Simulation summary

Na7Ag5Sb4O16 (P2) | SevenNet-0 (machine-learned potential) | volume: 13.8 Å³/atom
Sn2Se3 (P-3m1), free-standing 2D crystal, 1L nanosheet | HSE06+D3(BJ) | work function: 5.05 eV
(10-11) Fe2CoNi2 surface (R-3m), film 6.4 angstroms in thickness | r2SCAN+rVV10 | net magnetic moment: 1.83 μB/atom
LaPd2Ge (Pnma), Cu substituting for Pd, 1 in 16 | rev-vdW-DF2 (remark: doubtful: it includes the strain energy of another functional's geometry) | substitution energy: 1.01 eV
Ag3Cu3Al (R3m) | hybrid DFT (HSE06) | density of states within about 0.4 eV of the Fermi level: 0.229 states/eV per atom
(010) SrSnS2 surface (Cm), film 11.7 angstroms in thickness | hybrid DFT (HSE06) | ionization energy: 4.15 eV
Ir3Ni5Si8 (Cm), Ru substituting for Ir (6-fold site), 1 in 6 | DFT-PBEsol | density of states within about 0.4 eV of the Fermi level: 0.232 states/eV per atom
CaMgIn (I4/mmm), neutral oxygen interstitial (O_i), 30-atom cell, chemical potentials of the pure elements | DFT-PBEsol | formation energy: -4.47 eV
(100) Ni6SnTeSe surface (I4mm), film 7.4 angstroms in thickness | DFT-PBEsol | work function: 4.58 eV
SrBeAsH (P4/nmm), neutral hydrogen self-interstitial (H_i), 32-atom cell, chemical potentials of the pure elements | hybrid DFT (HSE06) (remark: doubtful: it includes the strain energy of another functional's geometry) | formation energy: 1.87 eV
La4Zr3O12 (R-3), nitrogen replacing oxygen (NO) (4-fold site), 1-in-24 replacement | DFT (r2SCAN) | lattice constant a: 5.859 Å | lattice constant c: 26.71 Å | mean distance from the doped site to its nearest neighbour: 2.142 Å | change in volume per atom: 0.533 %
LaYTl2S4 (P2/m), selenium replacing sulfur (SeS) (next to 2 La, 3 Tl and 1 Y), 1-in-16 replacement | DFT (r2SCAN) | lattice constant a: 7.208 Å | lattice constant b: 4.155 Å | lattice constant c: 7.856 Å | mean distance from the doped site to its 6 nearest neighbours: 3.095 Å | change in volume per atom: 0.679 %
Cu₃Nb₂O₈ (P1̄, triclinic), substitutional B on the Cu site (site 1 of 2), 1/6 substitution | hybrid DFT (HSE06) (remark: not the ground state) | theoretical gap between filled and empty levels: 1.175 eV | net spin moment of the cell: 4 μB | largest spin moment on one atom: 0.762 μB
(100) Cd2Zn3S2Se3 surface (Imm2), film 6.0 angstroms in thickness | DFT-PBEsol | surface energy: 0.43 J/m2
CdZn5S5Se (Cm), neutral zinc vacancy (VZn) (site 1 of 5), supercell of 36 atoms | optB88-vdW | theoretical widest gap near the Fermi level: 1.564 eV | theoretical gap between filled and empty levels: 0.000 eV
(100) ordered Sn0.5Ge0.5O2 surface (Pmmm), film 7.6 angstroms in thickness | DFT-PBEsol | ionization energy: 6.56 eV